Relaxed structures from a DFT study of these cases:
- B on Si's site with added H near the interface of pseudomorphic Si0.75Ge0.25 on Si(001)
- B on Si's site near the interface of pseudomorphic Si0.75Ge0.25 on Si(001)

They can include metastable forms and reference structures, such as a clean host or a free molecule. Learned potentials proposed many of the starting structures, and made any amorphous part.

A periodic cell (BGe30Si209, net moment 1 μB), relaxed in r2SCAN:
240
Lattice="12.174 0 0 0 12.174 0 0 0 32.9198" pbc="T T T"
Si 7.914 0.606 0.705
Si 11.563 1.86 0.714
Si 3.039 3.041 0.728
Si 6.681 4.292 0.708
Ge 10.348 5.477 0.739
Si 1.83 6.697 0.732
Si 5.469 7.933 0.725
Ge 9.118 9.136 0.737
Ge 0.623 10.322 0.716
Si 4.268 11.575 0.732
Ge 0.003 0.038 2.121
Si 3.658 1.226 2.103
Ge 7.306 2.45 2.106
Si 10.974 3.637 2.137
Si 2.406 4.861 2.083
Si 6.104 6.115 2.076
Si 9.744 7.308 2.148
Si 1.233 8.499 2.136
Si 4.856 9.749 2.107
Si 8.469 10.987 2.108
Si 1.865 0.619 3.492
Si 5.469 1.804 3.489
Si 9.162 3.033 3.501
Si 0.617 4.272 3.494
Ge 4.25 5.501 3.459
Si 7.906 6.699 3.472
Si 11.58 7.901 3.494
Si 3.045 9.161 3.499
Si 6.67 10.363 3.482
Ge 10.291 11.584 3.531
Si 7.293 8.525 4.809
Si 10.973 9.721 4.849
Si 6.088 0.011 4.872
Si 9.692 1.261 4.941
Ge 1.232 2.435 4.917
Ge 4.863 3.638 4.906
Ge 8.508 4.86 4.901
Si 0 6.083 4.876
Si 3.61 7.331 4.858
Si 2.485 11.008 4.872
Si 1.823 6.682 6.238
Ge 5.481 7.888 6.219
Ge 9.136 9.09 6.218
Ge 0.627 10.376 6.237
Si 7.85 0.686 6.287
Si 11.535 1.829 6.285
Si 3.068 3.014 6.346
Si 6.694 4.203 6.325
Si 10.376 5.462 6.265
Si 4.274 11.677 6.267
Si 2.423 4.872 7.631
Si 6.063 6.05 7.632
Si 9.713 7.255 7.63
Si 1.214 8.505 7.595
Ge 4.893 9.805 7.607
Ge 8.54 10.997 7.625
Si 0.038 0.047 7.658
Si 10.917 3.642 7.655
Si 3.861 1.305 7.784
Si 7.091 2.381 7.784
Si 1.911 0.643 8.976
B 5.476 1.865 8.969
Si 9.053 3.014 8.983
Si 0.599 4.247 9
Si 4.274 5.373 8.998
Si 7.889 6.661 8.979
Ge 11.557 7.913 9.004
Ge 3.027 9.128 9.005
Si 6.701 10.422 9.016
Si 10.396 11.591 9.023
Ge 6.048 0.233 10.218
Si 4.932 3.441 10.218
Si 9.719 1.227 10.367
Si 1.261 2.439 10.359
Si 8.472 4.845 10.353
Si 0.024 6.068 10.381
Ge 3.671 7.231 10.398
Ge 7.299 8.541 10.369
Si 10.952 9.768 10.407
Si 2.389 10.988 10.374
Si 7.9 0.631 11.725
Ge 11.593 1.791 11.732
Si 3.103 3.033 11.693
Si 6.649 4.212 11.69
Ge 10.316 5.501 11.723
Ge 4.267 11.608 11.7
Si 1.816 6.66 11.78
Si 5.5 7.866 11.781
Si 9.134 9.159 11.767
Si 0.615 10.337 11.757
Si 3.609 1.233 13.121
Si 7.32 2.451 13.098
Si 2.472 4.837 13.106
Si 6.087 6.031 13.114
Si 9.694 7.333 13.127
Si 1.241 8.518 13.11
Ge 4.884 9.733 13.14
Si 8.502 10.986 13.114
Ge 10.955 3.654 13.164
Si 0.006 12.132 13.151
Si 1.832 0.568 14.499
Ge 5.477 1.822 14.499
Si 9.091 3.062 14.517
Si 0.666 4.243 14.488
Si 4.266 5.468 14.503
Si 7.897 6.68 14.495
Ge 11.555 7.938 14.492
Si 3.03 9.112 14.52
Si 6.729 10.35 14.527
Si 10.337 11.553 14.486
Ge 9.715 1.215 15.893
Ge 1.23 2.412 15.9
Si 4.872 3.672 15.9
Si 8.511 4.88 15.888
Ge 0.026 6.06 15.9
Si 3.661 7.294 15.877
Si 7.308 8.51 15.874
Si 10.936 9.769 15.897
Si 2.43 10.938 15.883
Si 6.082 12.148 15.902
Si 5.483 7.911 17.245
Si 7.878 0.587 17.286
Si 11.557 1.822 17.295
Si 3.078 3.047 17.282
Si 6.697 4.266 17.261
Si 10.332 5.457 17.269
Si 1.867 6.699 17.281
Si 9.125 9.119 17.254
Si 0.602 10.353 17.253
Si 4.252 11.55 17.255
Si 3.66 1.208 18.629
Si 7.296 2.435 18.629
Si 10.947 3.648 18.644
Si 2.445 4.867 18.641
Si 6.086 6.091 18.624
Si 9.741 7.298 18.622
Si 1.218 8.527 18.622
Si 4.866 9.73 18.622
Si 8.512 10.939 18.633
Si 12.172 12.167 18.637
Si 1.829 0.608 19.992
Si 5.479 1.822 19.999
Si 9.122 3.035 20
Si 0.609 4.262 19.994
Si 4.269 5.479 20
Si 7.914 6.695 19.989
Si 11.568 7.908 19.986
Si 3.043 9.131 19.991
Si 6.689 10.337 19.996
Si 10.343 11.555 19.993
Si 9.735 1.209 21.358
Si 1.216 2.434 21.356
Si 4.87 3.65 21.361
Si 8.517 4.868 21.357
Si 0 6.087 21.357
Si 3.65 7.306 21.358
Si 7.301 8.516 21.36
Si 10.955 9.732 21.356
Si 2.437 10.957 21.357
Si 6.088 12.169 21.359
Si 7.913 0.603 22.724
Si 11.563 1.824 22.718
Si 3.041 3.045 22.722
Si 6.696 4.259 22.725
Si 10.346 5.478 22.719
Si 1.825 6.697 22.722
Si 5.476 7.912 22.723
Si 9.13 9.127 22.722
Si 0.608 10.347 22.719
Si 4.261 11.566 22.723
Si 12.172 0 24.084
Si 3.65 1.219 24.085
Si 7.304 2.432 24.086
Si 10.954 3.652 24.083
Si 2.432 4.871 24.085
Si 6.084 6.086 24.087
Si 9.737 7.302 24.085
Si 1.215 8.524 24.085
Si 4.869 9.74 24.086
Si 8.522 10.954 24.088
Si 1.824 0.612 25.448
Si 5.477 1.827 25.448
Si 9.13 3.043 25.449
Si 0.606 4.264 25.449
Si 4.258 5.479 25.449
Si 7.912 6.695 25.45
Si 11.563 7.915 25.449
Si 3.043 9.134 25.448
Si 6.695 10.348 25.451
Si 10.348 11.568 25.451
Si 6.084 0.002 26.813
Si 9.739 1.221 26.817
Si 1.215 2.439 26.813
Si 4.867 3.653 26.811
Si 8.518 4.869 26.813
Si 12.171 6.09 26.814
Si 3.65 7.308 26.81
Si 7.304 8.523 26.813
Si 10.956 9.742 26.814
Si 2.433 10.961 26.811
Si 7.909 0.613 28.176
Si 11.566 1.833 28.181
Si 3.043 3.049 28.176
Si 6.691 4.261 28.177
Si 10.344 5.479 28.177
Si 1.826 6.702 28.175
Si 5.477 7.914 28.172
Si 9.13 9.136 28.178
Si 0.61 10.353 28.175
Si 4.258 11.57 28.178
Si 0.003 0.005 29.54
Si 3.65 1.226 29.543
Si 7.298 2.437 29.543
Si 10.956 3.659 29.549
Si 2.435 4.878 29.538
Si 6.079 6.088 29.539
Si 9.733 7.306 29.537
Si 1.219 8.529 29.54
Si 4.869 9.74 29.534
Si 8.519 10.964 29.542
Si 1.827 0.616 30.907
Si 5.473 1.833 30.913
Si 9.124 3.045 30.906
Si 0.615 4.272 30.907
Si 4.255 5.486 30.911
Si 7.904 6.701 30.899
Si 11.563 7.914 30.893
Si 3.051 9.133 30.904
Si 6.69 10.355 30.901
Si 10.35 11.577 30.901
Si 10.949 9.74 32.243
Si 6.084 0.004 32.273
Si 9.741 1.225 32.276
Si 1.218 2.445 32.272
Si 4.856 3.661 32.278
Si 8.497 4.872 32.258
Si 0.019 6.107 32.266
Si 3.648 7.311 32.283
Si 7.273 8.522 32.259
Si 2.467 10.969 32.26

A periodic cell (BGe30Si209, charge -1), relaxed in r2SCAN:
240
Lattice="12.174 0 0 0 12.174 0 0 0 32.9198" pbc="T T T"
Si 7.913 0.6 0.708
Si 11.562 1.854 0.717
Si 3.037 3.034 0.731
Si 6.681 4.285 0.71
Ge 10.348 5.471 0.742
Si 1.831 6.691 0.735
Si 5.469 7.927 0.727
Ge 9.118 9.131 0.741
Ge 0.622 10.316 0.72
Si 4.266 11.568 0.735
Ge 0.003 0.031 2.125
Si 3.659 1.219 2.105
Ge 7.306 2.442 2.108
Si 10.974 3.629 2.139
Si 2.407 4.852 2.084
Si 6.104 6.107 2.077
Si 9.745 7.301 2.15
Si 1.234 8.491 2.139
Si 4.856 9.742 2.109
Si 8.47 10.98 2.111
Si 1.863 0.614 3.496
Si 5.467 1.798 3.493
Si 9.16 3.028 3.505
Si 0.616 4.266 3.496
Ge 4.249 5.495 3.462
Si 7.905 6.693 3.474
Si 11.579 7.896 3.497
Si 3.044 9.156 3.503
Si 6.668 10.357 3.485
Ge 10.289 11.579 3.537
Si 7.294 8.515 4.809
Si 6.089 0.002 4.873
Si 9.691 1.254 4.944
Ge 1.233 2.429 4.919
Ge 4.864 3.63 4.908
Ge 8.509 4.853 4.902
Si 0 6.076 4.876
Si 3.611 7.323 4.858
Si 10.973 9.713 4.851
Si 2.486 11.002 4.875
Si 1.821 6.679 6.24
Ge 5.478 7.886 6.223
Ge 9.132 9.087 6.221
Ge 0.624 10.374 6.24
Si 7.845 0.683 6.292
Si 11.532 1.826 6.288
Si 6.692 4.201 6.33
Si 10.374 5.46 6.269
Si 4.272 11.674 6.271
Si 3.065 3.013 6.35
Si 2.424 4.868 7.631
Si 6.064 6.044 7.631
Si 9.713 7.25 7.629
Si 1.214 8.5 7.594
Ge 4.893 9.798 7.605
Ge 8.538 10.989 7.623
Si 0.037 0.043 7.66
Si 10.917 3.637 7.656
Si 3.861 1.3 7.783
Si 7.089 2.375 7.783
Si 1.906 0.645 8.979
B 5.469 1.869 8.974
Si 9.048 3.016 8.985
Si 0.596 4.25 9.002
Si 4.272 5.376 9.002
Si 7.885 6.663 8.98
Ge 11.553 7.915 9.005
Ge 3.021 9.13 9.005
Si 6.695 10.426 9.018
Si 10.389 11.592 9.024
Ge 6.048 0.231 10.216
Si 4.931 3.443 10.217
Si 9.717 1.226 10.366
Si 1.261 2.439 10.358
Si 8.471 4.844 10.352
Si 0.023 6.069 10.38
Ge 3.67 7.231 10.396
Ge 7.296 8.541 10.366
Si 10.95 9.768 10.406
Si 2.387 10.986 10.371
Si 7.894 0.637 11.726
Ge 11.587 1.796 11.731
Si 3.099 3.04 11.694
Si 6.644 4.216 11.691
Ge 10.312 5.506 11.723
Ge 4.26 11.613 11.701
Si 1.813 6.665 11.781
Si 5.495 7.872 11.782
Si 9.128 9.165 11.768
Si 0.61 10.342 11.757
Si 3.606 1.236 13.118
Si 7.32 2.455 13.098
Si 2.471 4.84 13.106
Si 6.084 6.034 13.113
Si 9.692 7.337 13.125
Si 1.238 8.521 13.108
Ge 4.881 9.735 13.139
Si 8.499 10.989 13.112
Si 0.003 12.135 13.149
Ge 10.955 3.657 13.162
Si 1.827 0.574 14.498
Ge 5.472 1.829 14.498
Si 9.087 3.071 14.518
Si 0.661 4.25 14.488
Si 4.263 5.475 14.504
Si 7.892 6.686 14.495
Ge 11.55 7.944 14.492
Si 3.025 9.117 14.521
Si 6.723 10.357 14.527
Si 10.332 11.559 14.486
Ge 9.712 1.22 15.891
Ge 1.228 2.416 15.899
Si 4.87 3.677 15.9
Si 8.509 4.886 15.889
Ge 0.024 6.065 15.899
Si 3.658 7.299 15.877
Si 7.305 8.515 15.873
Si 10.932 9.774 15.896
Si 2.427 10.942 15.882
Si 6.079 12.153 15.901
Si 5.479 7.916 17.245
Si 7.874 0.593 17.285
Si 11.553 1.827 17.294
Si 3.074 3.053 17.281
Si 6.693 4.272 17.261
Si 10.328 5.463 17.27
Si 1.863 6.704 17.282
Si 9.121 9.124 17.254
Si 0.597 10.358 17.253
Si 4.248 11.555 17.254
Si 3.658 1.212 18.628
Si 7.293 2.439 18.629
Si 10.945 3.652 18.644
Si 2.443 4.871 18.642
Si 6.084 6.096 18.625
Si 9.739 7.303 18.623
Si 1.216 8.531 18.623
Si 4.863 9.734 18.622
Si 8.509 10.943 18.633
Si 12.169 12.171 18.637
Si 1.826 0.611 19.992
Si 5.476 1.825 19.999
Si 9.119 3.039 20
Si 0.606 4.265 19.995
Si 4.266 5.482 20.001
Si 7.911 6.699 19.99
Si 11.565 7.912 19.987
Si 3.039 9.135 19.992
Si 6.685 10.341 19.996
Si 10.339 11.558 19.993
Si 9.733 1.211 21.359
Si 1.214 2.436 21.357
Si 4.868 3.652 21.362
Si 8.515 4.871 21.357
Si 12.172 6.09 21.358
Si 3.648 7.308 21.359
Si 7.299 8.519 21.361
Si 10.953 9.735 21.357
Si 2.434 10.96 21.358
Si 6.086 12.171 21.36
Si 7.91 0.604 22.725
Si 11.561 1.825 22.719
Si 3.039 3.046 22.722
Si 6.693 4.26 22.725
Si 10.344 5.479 22.719
Si 1.823 6.698 22.723
Si 5.474 7.913 22.724
Si 9.127 9.129 22.723
Si 0.606 10.348 22.72
Si 4.259 11.567 22.724
Si 12.171 0.001 24.085
Si 3.649 1.22 24.086
Si 7.303 2.432 24.087
Si 10.953 3.652 24.084
Si 2.43 4.871 24.087
Si 6.083 6.087 24.088
Si 9.736 7.303 24.087
Si 1.214 8.524 24.087
Si 4.868 9.74 24.087
Si 8.521 10.954 24.09
Si 1.822 0.611 25.449
Si 5.475 1.826 25.449
Si 0.605 4.262 25.45
Si 3.041 9.133 25.449
Si 9.128 3.042 25.45
Si 4.257 5.478 25.45
Si 7.911 6.694 25.451
Si 11.562 7.914 25.45
Si 6.693 10.347 25.452
Si 10.347 11.567 25.453
Si 6.083 0 26.815
Si 9.738 1.219 26.819
Si 1.215 2.438 26.815
Si 4.867 3.652 26.813
Si 8.518 4.866 26.815
Si 12.17 6.088 26.816
Si 3.649 7.306 26.812
Si 7.304 8.521 26.815
Si 10.955 9.74 26.816
Si 2.433 10.96 26.813
Si 7.908 0.609 28.178
Si 11.565 1.83 28.183
Si 3.043 3.046 28.178
Si 6.691 4.258 28.179
Si 10.343 5.475 28.178
Si 1.825 6.699 28.177
Si 5.477 7.91 28.174
Si 9.129 9.133 28.18
Si 0.609 10.349 28.177
Si 4.257 11.567 28.179
Si 0.002 0.001 29.542
Si 3.65 1.221 29.545
Si 7.298 2.432 29.545
Si 2.435 4.874 29.541
Si 6.079 6.084 29.541
Si 9.733 7.302 29.539
Si 1.219 8.525 29.542
Si 4.869 9.736 29.536
Si 8.519 10.96 29.544
Si 10.956 3.655 29.551
Si 1.826 0.61 30.909
Si 5.473 1.828 30.915
Si 9.124 3.04 30.908
Si 0.615 4.267 30.91
Si 4.255 5.481 30.913
Si 7.903 6.696 30.901
Si 11.562 7.909 30.895
Si 3.05 9.128 30.907
Si 6.69 10.35 30.903
Si 10.349 11.572 30.904
Si 10.95 9.734 32.245
Si 9.741 1.219 32.279
Si 1.218 2.438 32.274
Si 4.856 3.654 32.281
Si 8.498 4.866 32.26
Si 0.019 6.101 32.269
Si 3.649 7.305 32.285
Si 7.275 8.516 32.261
Si 2.467 10.963 32.263
Si 6.084 12.172 32.276

A periodic cell (BGe30Si209, charge -1), relaxed in HSE06:
240
Lattice="12.174 0 0 0 12.174 0 0 0 32.9198" pbc="T T T"
Si 7.913 0.6 0.701
Si 11.563 1.855 0.711
Si 3.038 3.033 0.725
Si 6.68 4.287 0.703
Ge 10.348 5.471 0.737
Si 1.831 6.691 0.729
Si 5.468 7.928 0.722
Ge 9.117 9.131 0.735
Ge 0.623 10.314 0.714
Si 4.268 11.569 0.73
Ge 0.003 0.032 2.12
Si 3.66 1.219 2.099
Ge 7.307 2.443 2.103
Si 10.976 3.628 2.135
Si 2.406 4.852 2.077
Si 6.106 6.109 2.07
Si 9.746 7.302 2.146
Si 1.236 8.489 2.135
Si 4.856 9.742 2.104
Si 8.467 10.981 2.106
Si 1.866 0.615 3.491
Si 5.467 1.797 3.488
Si 9.163 3.028 3.501
Si 0.617 4.267 3.492
Ge 4.249 5.496 3.456
Si 7.905 6.694 3.468
Si 11.581 7.895 3.494
Si 3.045 9.157 3.499
Si 6.667 10.358 3.48
Ge 10.287 11.58 3.534
Si 7.294 8.515 4.801
Si 10.976 9.712 4.846
Si 6.09 0.003 4.869
Si 9.69 1.256 4.945
Ge 1.234 2.429 4.918
Ge 4.865 3.63 4.906
Ge 8.511 4.854 4.899
Si 0.002 6.076 4.874
Si 3.61 7.324 4.854
Si 2.49 11.004 4.87
Si 1.822 6.679 6.237
Ge 5.479 7.886 6.219
Ge 9.133 9.085 6.217
Ge 0.627 10.377 6.237
Si 7.844 0.686 6.29
Si 11.532 1.827 6.289
Si 6.694 4.2 6.33
Si 10.378 5.458 6.267
Si 4.274 11.679 6.268
Si 3.067 3.013 6.352
Si 2.425 4.869 7.63
Si 6.065 6.042 7.629
Si 9.714 7.246 7.628
Si 1.215 8.499 7.59
Ge 4.896 9.801 7.603
Ge 8.543 10.991 7.62
Si 0.04 0.045 7.66
Si 10.919 3.638 7.657
Si 3.866 1.302 7.784
Si 7.089 2.376 7.784
Si 1.91 0.647 8.977
B 5.472 1.87 8.974
Si 9.049 3.015 8.983
Si 0.599 4.25 9.002
Si 4.274 5.374 9.001
Si 7.886 6.66 8.978
Ge 11.555 7.916 9.005
Ge 3.023 9.131 9.005
Si 6.698 10.429 9.018
Si 10.393 11.594 9.025
Ge 6.051 0.236 10.215
Si 4.934 3.441 10.215
Si 9.72 1.227 10.366
Si 1.266 2.441 10.357
Si 8.472 4.843 10.351
Si 0.027 6.069 10.381
Ge 3.673 7.229 10.397
Ge 7.3 8.54 10.366
Si 10.952 9.77 10.408
Si 2.386 10.989 10.371
Si 7.898 0.639 11.728
Ge 11.591 1.796 11.731
Si 3.103 3.042 11.694
Si 6.646 4.216 11.69
Ge 10.313 5.508 11.723
Ge 4.262 11.615 11.701
Si 1.815 6.664 11.784
Si 5.499 7.87 11.786
Si 9.131 9.168 11.77
Si 0.613 10.343 11.759
Si 3.607 1.238 13.12
Si 7.324 2.458 13.099
Si 2.476 4.841 13.107
Si 6.088 6.032 13.116
Si 9.692 7.34 13.126
Si 1.243 8.522 13.109
Ge 4.885 9.736 13.142
Si 8.503 10.991 13.114
Ge 10.958 3.658 13.164
Si 0.007 12.133 13.152
Si 1.83 0.572 14.5
Ge 5.475 1.83 14.5
Si 9.088 3.074 14.521
Si 0.667 4.25 14.491
Si 4.266 5.475 14.506
Si 7.895 6.687 14.498
Ge 11.553 7.947 14.494
Si 3.027 9.117 14.525
Si 6.729 10.358 14.531
Si 10.335 11.56 14.488
Ge 9.713 1.221 15.895
Ge 1.232 2.415 15.903
Si 4.874 3.679 15.904
Si 8.512 4.888 15.892
Ge 0.029 6.066 15.903
Si 3.662 7.299 15.88
Si 7.309 8.515 15.876
Si 10.935 9.777 15.901
Si 2.43 10.942 15.885
Si 6.082 12.153 15.905
Si 5.483 7.918 17.247
Si 7.875 0.593 17.291
Si 11.555 1.828 17.3
Si 3.079 3.054 17.286
Si 6.697 4.274 17.264
Si 10.331 5.463 17.274
Si 1.869 6.706 17.287
Si 9.124 9.125 17.257
Si 0.6 10.36 17.256
Si 4.25 11.555 17.257
Si 3.661 1.212 18.631
Si 7.296 2.441 18.632
Si 10.947 3.654 18.648
Si 2.447 4.872 18.646
Si 6.087 6.097 18.627
Si 9.741 7.304 18.626
Si 1.22 8.533 18.625
Si 4.866 9.735 18.624
Si 8.511 10.943 18.636
Si 12.172 12.172 18.641
Si 1.829 0.612 19.994
Si 5.479 1.826 20.002
Si 9.121 3.04 20.003
Si 0.609 4.267 19.997
Si 4.27 5.484 20.004
Si 7.914 6.7 19.992
Si 11.568 7.913 19.988
Si 3.042 9.136 19.994
Si 6.688 10.341 19.998
Si 10.342 11.558 19.995
Si 9.735 1.212 21.36
Si 1.217 2.438 21.358
Si 4.87 3.654 21.364
Si 8.517 4.872 21.359
Si 0 6.091 21.359
Si 3.65 7.31 21.36
Si 7.301 8.52 21.363
Si 10.955 9.736 21.358
Si 2.437 10.961 21.36
Si 6.088 12.172 21.361
Si 7.912 0.605 22.726
Si 11.563 1.826 22.719
Si 3.041 3.047 22.723
Si 6.696 4.261 22.726
Si 10.346 5.48 22.719
Si 1.825 6.7 22.723
Si 5.476 7.914 22.725
Si 9.129 9.13 22.723
Si 0.608 10.35 22.72
Si 4.261 11.568 22.724
Si 12.172 0.001 24.084
Si 3.65 1.221 24.085
Si 7.305 2.433 24.086
Si 10.955 3.653 24.083
Si 2.432 4.872 24.086
Si 6.084 6.087 24.088
Si 9.738 7.303 24.086
Si 1.216 8.525 24.086
Si 4.869 9.742 24.086
Si 8.522 10.955 24.09
Si 1.824 0.612 25.448
Si 5.477 1.827 25.448
Si 9.13 3.043 25.448
Si 0.606 4.263 25.448
Si 4.258 5.479 25.448
Si 7.912 6.695 25.449
Si 11.563 7.915 25.449
Si 3.042 9.134 25.448
Si 6.694 10.347 25.45
Si 10.348 11.567 25.451
Si 6.084 0 26.812
Si 9.739 1.22 26.816
Si 1.216 2.438 26.812
Si 4.868 3.652 26.81
Si 8.518 4.867 26.812
Si 12.171 6.089 26.813
Si 3.65 7.306 26.809
Si 7.305 8.521 26.812
Si 10.956 9.741 26.813
Si 2.434 10.961 26.81
Si 7.909 0.61 28.175
Si 11.566 1.831 28.179
Si 3.043 3.046 28.174
Si 6.691 4.258 28.176
Si 10.344 5.476 28.175
Si 1.826 6.7 28.173
Si 5.477 7.911 28.17
Si 9.129 9.133 28.176
Si 0.61 10.35 28.173
Si 4.257 11.568 28.176
Si 0.003 0.002 29.537
Si 3.65 1.222 29.541
Si 7.298 2.432 29.541
Si 10.956 3.656 29.547
Si 2.436 4.874 29.536
Si 6.079 6.085 29.536
Si 9.733 7.302 29.534
Si 1.22 8.526 29.538
Si 4.87 9.736 29.531
Si 8.52 10.961 29.54
Si 1.826 0.611 30.904
Si 5.473 1.828 30.911
Si 9.124 3.04 30.902
Si 0.616 4.268 30.904
Si 4.255 5.481 30.908
Si 7.902 6.696 30.895
Si 11.563 7.909 30.889
Si 3.051 9.128 30.901
Si 6.689 10.35 30.897
Si 10.35 11.573 30.898
Si 10.95 9.734 32.237
Si 9.742 1.219 32.273
Si 1.219 2.439 32.268
Si 4.856 3.655 32.275
Si 8.497 4.866 32.253
Si 0.021 6.102 32.262
Si 3.649 7.306 32.28
Si 7.273 8.516 32.254
Si 2.47 10.963 32.256
Si 6.084 12.172 32.27
